First-principles data

CaTi5O11 [Pnma], (010) surface, ending in O over O and Ti2O, from the bulk band edges / HSE06 hybrid DFT / E_vac − E_VBM: 7.86 eV
tetragonal Rh2CaP2 [I4/mmm], (103) surface, outermost layer Rh, subsurface P / r2SCAN meta-GGA / shift of the outer Rh atoms toward the vacuum, relative to the slab midplane: -0.34 Å
hexagonal V5Si3 (pentavanadium trisilicide) [P6_3/mcm], dilute Te impurity / r2SCAN meta-GGA (remark: it replaces Si; with a chemical potential of -0.92 eV for the replaced atom) / heat of solution with respect to the pure elemental solute: 1.40 eV
hexagonal RhBa [P6_3/mmc] / r²SCAN+rVV10 / magnetisation μ_0M: 0.12 T / spin polarization at the Fermi level: -59 %
Ti4AlN3 MAX phase, dilute S impurity / r2SCAN meta-GGA (remark: it replaces N) / dissolution enthalpy under solute-saturated conditions: 2.52 eV / solute-induced volume change: 10.9 Å³ per solute atom
PrNi [Cmcm], (010) surface, ending in Pr over Ni / r2SCAN meta-GGA / surface energy per unit area: 0.70 J/m²
rhombohedral Ag6BaF12 [R-3m], (01-12) surface, outermost layer 2 F (out of AgF2), subsurface Ag (out of AgF2) and 2 F, from the bulk band edges / r2SCAN meta-GGA / EA: 6.48 eV
Ag2FeSnSe4 [Pmn21], (110) surface, ending in FeSe over Se / r²SCAN+rVV10 / tensile surface stress τ averaged over in-plane directions: 0.1 N/m